First-principles data

When rhombohedral intermetallic Y3Ir8Cu [R3m] is calculated with r²SCAN, the enthalpy of formation is -0.58 eV atom⁻¹.
We ran r²SCAN on trigonal PbAlIO6 [P312] and found that its enthalpy of formation is -1.42 eV atom⁻¹.
We ran r²SCAN on tetragonal intermetallic Hf3In [I4/mmm] and found that its enthalpy of formation is -0.18 eV atom⁻¹.
When monoclinic Cs6Au2H3Cl [C2/m] is calculated with r²SCAN+rVV10, the enthalpy of formation is -0.62 eV atom⁻¹.
When hexagonal Ca3AgIn3Si2 (calcium silver indium silicide) [P-62m] is calculated with r²SCAN, the enthalpy of formation is -0.49 eV atom⁻¹.
When tetragonal intermetallic YPd7Bi2 [I4/mmm] is calculated with r²SCAN, the enthalpy of formation is -0.46 eV atom⁻¹.
When monoclinic intermetallic V2Pd8Pt [C2/m] is calculated with r²SCAN, the enthalpy of formation is -0.22 eV atom⁻¹.
We ran r²SCAN on monoclinic Ca2Ce3NpN6 (calcium cerium neptunium nitride) [C2/m] and found that its enthalpy of formation is -1.57 eV atom⁻¹.